We ran r2SCAN+rVV10 on Co2Sc2Se5 in C2/m, No. 12 and found that its volume is 22.6 Å³ per atom. We ran r2SCAN+U+rVV10 on AgVNO5 in P-1 and found that its volume is 12.2 Å³ per atom. When Cr3Co7Ga6 in R-3m, No. 166 is calculated with r²SCAN, the volume is 11.7 Å³ per atom. We ran r²SCAN on NiAlO2 in C2/m, No. 12 and found that its volume is 9.8 Å³ per atom. When KYSe2 in R-3m, No. 166 is calculated with r2SCAN+rVV10, the volume is 28.5 Å³ per atom. When SrTiC in Pmmn is calculated with r²SCAN, the volume is 23.3 Å³ per atom. When Sc4MgMn in F-43m is calculated with GGA-PBEsol, the volume is 20.9 Å³ per atom. We ran r²SCAN on CuBS2 in P-1 and found that its volume is 18.3 Å³ per atom. We ran r²SCAN on Ca2LuY2Co5C5 in P42/mmc, No. 131 and found that its volume is 15.4 Å³ per atom. When Fe3O4(OH)·2H2O in Cc, No. 9 is calculated with r2SCAN+U+rVV10, the volume is 7.9 Å³ per atom. When V3(BO3)2 in Pnnm, No. 58 is calculated with r2SCAN+U, the volume is 9.9 Å³ per atom. We ran r²SCAN on LaPtC2 in Amm2, No. 38 and found that its volume is 15.6 Å³ per atom. When Ta3Bi5 in P4/mmm, No. 123 is calculated with r2SCAN+rVV10, the volume is 28.0 Å³ per atom. When Mo2Sb3P2 in P4/mmm is calculated with r2SCAN+rVV10, the volume is 20.0 Å³ per atom. When HfAlC in Pmma is calculated with r²SCAN, the volume is 13.7 Å³ per atom. We ran r²SCAN on Ga3Al2N5 in C2, No. 5 and found that its volume is 11.0 Å³ per atom. We ran r²SCAN on MnNbS2 in R3m, No. 160 and found that its volume is 17.0 Å³ per atom. When KBa3Sr4Ta2V6O24 in R-3m, No. 166 is calculated with r²SCAN, the volume is 12.1 Å³ per atom. We ran r²SCAN on K2ReCl2F4 in R-3, No. 148 and found that its volume is 19.8 Å³ per atom. When Co12Pd4N3 in I4/mmm is calculated with r²SCAN, the volume is 11.1 Å³ per atom. When Ca7LaCo8N8 in P-4m2 is calculated with r²SCAN, the volume is 15.1 Å³ per atom. When K7Co7O16 in P-4, No. 81 is calculated with r2SCAN+U, the volume is 16.7 Å³ per atom. When Ni2GeS4 in Fd-3m, No. 227 is calculated with r2SCAN+rVV10, the volume is 16.9 Å³ per atom. We ran r²SCAN on Hf5Ti2B2 in I4/mmm, No. 139 and found that its volume is 18.1 Å³ per atom.